compound, symmetry, case, theory, remark, result
NH2NH adsorbed on Ir(111) precovered with 2.9 CH2CHCH2 per nm², -, 1.03 nm² cell, rev-vdW-DF2, "the layer rearranges into a higher form than its reference, and a lower one may exist", net Bader charge on the adsorbate -0.16 e; work function change on adsorption -0.21 eV; highest harmonic wavenumber of the adsorbate 3348 cm-1
hydroxylated (-111) face of monoclinic-phase HfO₂ bearing 2.3 terminal and 2.3 bridging OH groups per square nanometer, -, "N atom (bonded to 2 H and C, and to Hf of the surface; donating an H bond to O) of intact adsorbed tBuNH2, surface coverage 0.76 nm⁻²", r2SCAN ΔSCF on r2SCAN+rVV10 geometries, "its lab check passed, but had no case like this", "core-level N 1s binding energy (from the vacuum level of the adsorbate-free surface, calibrated to one measured line) 404.17 eV"
Al(N(CH3)2)I adsorbed on Al/Cu-terminated η2-CuAl(001) (axes b < c < a), -, -, rev-vdW-DF2, -, net Bader charge on the adsorbate -0.11 e; work function change on adsorption (one adsorbate per 1.23 nm²) 0.31 eV; highest harmonic wavenumber of the adsorbate 3004 cm-1
gas-phase dissociative ionization e⁻ + Hf(NMe2)(OH) → Hf(OH) + NMe2⁺ (rearranged) + 2 e⁻, -, -, B2GP-PLYP-D3(BJ)//ωB97X-D3(BJ), not checked against measurements, thermochemical threshold energy at 0 K 9.77 eV
β-Si3N4, P63/m, "B on Si's site next to Ti on Si's site, in its lowest form at each charge", r²SCAN, the pair may not be bound; the supercell may bias an open shell's anisotropy; not checked against measurements, "slope of the formation energy with tensile biaxial strain in the (001) plane (charge -2, Fermi level at the valence band top) 2 meV/%; slope of the formation energy with tensile strain under uniaxial stress along [100] (charge -2, Fermi level at the valence band top, minimum over orientations) -61 meV/%; slope of the formation energy with tensile strain under uniaxial stress along [100] (charge -2, Fermi level at the valence band top, maximum over orientations) 44 meV/%"
the reaction Pt(MeCp)(CH3)3* + H* → Pt(CH3)3* + MeCpH* on Pt(111), -, MeCpH: 1-methylcyclopentadiene, RPBE//rev-vdW-DF2, this method puts whole depositions too far uphill, reaction energy (each species adsorbed separately) -1.64 eV
rutile (titanium dioxide), -, "aluminum-fluorine pair (AlTi–FO), charge 0, atom: F with 1 Al at 1.91 Å, 2 Ti at 2.16 to 2.18 Å and 1 O at 2.47 Å, part of the defect", HSE06 ΔSCF on r2SCAN geometries, "such values missed their lab check, which had only other elements", core-level F 1s binding-energy shift (relative to F on O's site at charge +1) 0.17 eV
the reaction TiCl2* + H* → TiCl* + HCl* on Si/Ti-terminated Ti5Si3(0001), -, -, harmonic transition-state theory on r2SCAN+rVV10//rev-vdW-DF2, "the same calculation in rev-vdW-DF2 missed its lab check on barriers; run without spin, with rev-vdW-DF2's change with spin added; the program warned about an electronic state; the path's real top is probably higher; probably too high; only an estimate, as no saddle converged", "log10 of the forward rate constant in s⁻¹ (200 °C, per site at unit coverages) -26.4; log10 of the forward rate constant in s⁻¹ (300 °C, per site at unit coverages) -19.1; log10 of the forward rate constant in s⁻¹ (400 °C, per site at unit coverages) -13.9; log10 of the backward rate constant in s⁻¹ (300 °C, per site at unit coverages) 9.4"
bare (100) face of TiN, -, "Cl atom (bonded to Ti of the surface) of reacted SiH3Cl (split into SiH3 (on N and Ti) and Cl (on Ti)), surface coverage 0.86 nm⁻²", RPBE ΔSCF on r2SCAN+rVV10 geometries, not checked against measurements; other products may be lower, "core-level Cl 2p3/2 binding-energy shift (relative to Cl bonded to Si in gaseous SiH3Cl, after adding the adsorbate-free surface's work function) -4.88 eV"
wurtzite GaN, P63mc, "Fe on Ga's site next to interstitial Li, charge 0, spin 2, about Cs symmetry, nucleus: Ga with 4 N at 1.92 to 1.95 Å, 3.01 Å from the atom with the most spin", DD-PBE0 on HSE06 geometries, -, quadrupole coupling eQVzz/h of ⁶⁹Ga -6.85 MHz; net spin on the atom (in its Voronoi cell) 0.008 electrons
monoclinic ZrO2, P21/c, "Fe on Zr's site, net spin 4 μB at charge 0 and 5 μB at charge -1", HISS, the spin is unsure, mass-weighted displacement ΔQ between the charge states (0/-1) 2.34 amu^½ Å; largest displacement of an atom between the charge states (0/-1) 0.23 Å
an NbOI2-type monolayer of NbOI2, -, "at +4% biaxial strain, relaxed from a polar start", r2SCAN+rVV10, not checked against measurements, theoretical band gap 1.4 eV
"F₂/Si(111):Cl, with each top-layer Si bonded to a single Cl", -, "coverage 0.87 per nm², reacted: split into 2 × F (on Si), 1 F-F bond opened", RPBE-D3//r2SCAN+rVV10, not checked against measurements; other products may be lower, reactive adsorption energy from the gas (negative if exothermic) -5.39 eV
single Mg atom adsorbed at the B step edge (triangular microfacet) of Ru(0001), -, -, GGA-PBEsol, the same calculation in r2SCAN+rVV10 missed its lab check on barriers, "hopping barrier on the upper terrace 0.070 eV; hopping barrier along the step's foot 0.281 eV; barrier for descending the step by a hop, from its upper edge 0.644 eV; Ehrlich-Schwoebel barrier by a hop (descent saddle less terrace saddle) 0.716 eV"
vdW heterojunction of 1L CdCl₂ on 1L ZrSe₂ with antiparallel AbC-AcB stacking order, -, "site order bottom to top, uppercase = anion, coherently strained layers", r2SCAN+rVV10, not checked against measurements, interlayer spacing between the facing atomic planes 3.077 Å; electrostatic potential step (vacuum above minus below) 53.8 mV; interlayer shear mode of rigid layers 16.1 cm-1; interlayer breathing mode of rigid layers 31.6 cm-1; electron transfer from the lower layer to the upper -1.40 ×10¹² cm⁻²
polar orthorhombic (Pca21) Hf0.5Zr0.5O2 with Sc on 12.5% of the cation sites and compensating vacancies on 3.12% of the O sites, -, "(111) film at +2% biaxial strain, one quasi-random Hf14Zr14Sc4O62 cell, uniform polarization reversal with oxygen crossing the cation planes, through Pbcm", r2SCAN+rVV10, the polar phase is strongly distorted, mean travel of the anions relative to the cations 0.880 Å; effective charge of an anion over its travel -2.01 e
shorted MIM capacitor with a wurtzite Al₀.₆₇Sc₀.₃₃N(0001) dielectric and Mo(110) electrodes, -, "8 cation planes thick, ordered alloy with zigzag chains of the rarer cation, bcc Mo strained to fit the film, single domain, with Y in place of all the outermost cations at its top interface, polarized away from the top interface", PBEsol with a finer k-mesh on r2SCAN+rVV10 geometries, "the same calculation in HSE06 missed its lab check; carriers spilled into the film in r2SCAN+rVV10, so barriers and fields reflect a pinned band edge, not the interface", electron barrier (interface that the polarization points away from) -0.45 eV; electron barrier (interface that the polarization points toward) 1.31 eV; hole barrier (interface that the polarization points away from) 3.36 eV; hole barrier (interface that the polarization points toward) 1.60 eV
gas-phase reaction TaCl5(NCMe) → TaCl5 + MeCN, -, NCMe: acetonitrile, a collision-limit estimate on r2SCAN-D4//PBE0-D3(BJ), not checked against measurements, log10 of an upper bound on the high-pressure rate constant in s⁻¹ (200 °C) 8.9; log10 of an upper bound on the high-pressure rate constant in s⁻¹ (300 °C) 10.4; log10 of an upper bound on the high-pressure rate constant in s⁻¹ (400 °C) 11.4
the gas-phase insertion Al(CH3CH(CH3)O)(CH3)2 + GeH2 → Al(CH3CH(CH3)O)(GeH2CH3)(CH3), -, -, r2SCAN-D4//ωB97X-D3(BJ), -, reaction enthalpy at 298 K -180.7 kJ/mol
aqueous cleavage of the Si-O bond of SiF3-OAl(OH)3⁻ (a cluster model of a silicate of Al) by water, -, "in neat water with 3 additional explicit waters, associative route", ωB97M-V/SMD//B3LYP-D4, "this method missed its lab check; the change with temperature is unreliable; the metal has fewer neighbors than in many solids, so may react far more easily than its film; the metal may hold too few waters; forms with a further bridge, which can be much lower, were left out", "Gibbs energy barrier at 80 °C (largest rise from the reactants or any minimum reached first) 59.7 kJ/mol; log10 of the Eyring rate per bond in s⁻¹ (80 °C, in pure water) 4.0; Gibbs energy barrier at 160 °C (largest rise from the reactants or any minimum reached first) 76.7 kJ/mol; log10 of the Eyring rate per bond in s⁻¹ (160 °C, in pure water) 3.7"
the reaction SiF3I* → SiF2I* + F* on Si-terminated Mo5Si3(110), -, -, harmonic transition-state theory on rev-vdW-DF2, this method missed its lab check on barriers; the saddle is mainly another motion than the bond's breaking, "log10 of the forward rate constant in s⁻¹ (200 °C) 2.0; log10 of the forward rate constant in s⁻¹ (300 °C) 3.8; log10 of the forward rate constant in s⁻¹ (400 °C) 5.0; log10 of the backward rate constant in s⁻¹ (300 °C, per site at unit coverages) -1.3; log10 of the reaction probability per collision from the gas (300 °C) -9.4"
amorphous gallium-zinc oxide (5:1 Ga:Zn), -, "O atom (bonded to 3 Ga; 3.20 Å from the defect) at an O vacancy (charge 0; the missing O was bonded to 1 Ga and 2 Zn; nearest metals Ga at 1.5 Å, Zn at 1.6 Å, Zn at 2.5 Å, Ga at 3.2 Å and Ga at 3.5 Å)", LAK on r2SCAN geometries, such values missed their lab check; a learned potential made the glass, quadrupole coupling C_Q of ¹⁷O 6.11 MHz
non-crystalline In–Ga–Zn oxide with [In]:[Ga]:[Zn] = 2:1:3, -, "O atom (bonded to 2 In and 2 Zn at 1.99 to 2.18 Å) (the higher in coupling of 2 such), defect-free quenched configuration #4", r²SCAN, such values missed their lab check; a learned potential made the glass, quadrupole coupling C_Q of ¹⁷O 3.11 MHz; field-gradient asymmetry η 0.37
non-crystalline In–Ga–Zn oxide with [In]:[Ga]:[Zn] = 10:1:1, -, "In atom (bonded to 6 O; 3.54 Å from the defect) at an O vacancy (charge 0; the missing O was bonded to 2 In, 1 Ga and 1 Zn; nearest metals In at 1.4 Å, Ga at 1.7 Å, In at 2.5 Å, Zn at 2.6 Å and In at 3.5 Å)", r²SCAN, not checked against measurements; a learned potential made the glass; with the core hole its sign may differ, initial-state In 1s binding-energy shift (relative to its element's mean in the defect-free film) 0.11 eV; initial-state In 1s binding-energy shift (relative to the same atom without the defect) 0.06 eV
Zr substituting for Ni at the Σ5 (310)[001] symmetric tilt grain boundary in CsCl-type NiAl, -, "one Zr atom per 0.52 nm² of GB area, tension normal to the GB at 0 K, lateral lattice parameters fixed, 112-site bicrystal, minimum width 5.7 Å, GB spacing 13 Å", r²SCAN, not checked against measurements, change in the ideal tensile strength from the clean boundary's -13.3 %
OH-terminated amorphous SiO₂ (4.1 OH nm⁻²), -, "band of the antisymmetric Mo-Cl stretch of Cl bonded to Mo (one mode per cell) at the reacting site before the step O-H* + (O)2MoCl3* → (O)3MoCl2* + HCl (earlier: MoCl5 binds at O-H and loses Cl as HCl, then the grafted group loses Cl as HCl to another O-H), cell area 1.5 nm²", rev-vdW-DF2, "not checked against measurements; one small patch, and a learned potential made the glass; less sure, as it couples to atoms that were held", "infrared intensity (per cell, field normal to the surface) 6.6 km/mol"
"aluminum-doped ZrO₂, antipolar orthorhombic phase (Pbca), 12.5% of cation sites doped, 3.12% of oxygen sites vacant as compensation", -, "film constrained in plane to the (111) net of the polar phase, biaxially strained by +2%, own lowest-energy orientation, alloy modeled by one Zr₂₈Al₄O₆₂ SQS", LDA, not checked against measurements; the antipolar phase is strongly distorted, shortest edge of the pseudocubic cell 5.036 Å; middle edge of the pseudocubic cell 5.064 Å; longest edge of the pseudocubic cell 5.108 Å
non-crystalline In–Ga–Zn oxide with [In]:[Ga]:[Zn] = 1:4:1, -, "Zn atom (bonded to 4 O; 3.86 Å from the defect) at interstitial H (charge -1; as H on metal; nearest metals In at 1.9 Å, Ga at 1.9 Å, Zn at 2.6 Å, Ga at 2.8 Å and Zn at 3.1 Å)", r²SCAN, such values missed their lab check; a learned potential made the glass; usually not the lowest form at this charge; includes a lasting rearrangement of the glass, quadrupole coupling C_Q of ⁶⁷Zn 15.3 MHz; field-gradient asymmetry η 0.67
amorphous gallium-zinc oxide (2:1 Ga:Zn), -, "Ga atom (bonded to 4 O; to 5 O without the defect; 2.47 Å from the defect) at an O vacancy holding one H (charge +1; as H on metal; the missing O was bonded to 2 Ga and 1 Zn; nearest metals Zn at 1.9 Å, Ga at 2.0 Å, Ga at 2.5 Å, Ga at 3.1 Å and Ga at 3.2 Å)", HSE06 on r2SCAN geometries, such values missed their lab check; a learned potential made the glass, quadrupole coupling C_Q of ⁷¹Ga 7.0 MHz
"the aqueous conversion of [Zr(C3H4O3)(H2O)6]²⁺ (square antiprismatic, singlet, ligand bound by 1 alcohol O and 1 carboxyl O) to [Zr(C3H5O3)(OH)(H2O)4]²⁺ (pentagonal bipyramidal, singlet, ligand bound by 1 alcohol OH and 1 carboxyl O, protonated at coordinated alcohol O)", -, "balanced by liquid water; ligand, in any protonation state: L-lactate", LC-ωPBE-D3(BJ)/SMD//B3LYP-D4 with no outer waters, not checked against measurements, standard Gibbs energy change at 25 °C -8.3 kJ/mol
amorphous indium-zinc oxide (5:1 In:Zn), -, "In atom (bonded to 6 O at 2.06 to 2.50 Å), defect-free quenched configuration #7", HSE06 on r2SCAN geometries, "such values missed their lab check, which had only other elements; a learned potential made the glass", quadrupole coupling C_Q of ¹¹⁵In 294 MHz
single Pt atom adsorbed on Rh(110), -, -, transition-state theory on PBEsol, "the same calculation in r2SCAN+rVV10 missed its lab check on barriers; the prefactor is assumed, and may be tenfold off", rate per path of exchange with a surface atom (25 °C) 6.5e-05 s⁻¹; rate per path of exchange with a surface atom (100 °C) 0.13 s⁻¹; rate per path of exchange with a surface atom (250 °C) 710 s⁻¹; rate per path of exchange with a surface atom (400 °C) 85000 s⁻¹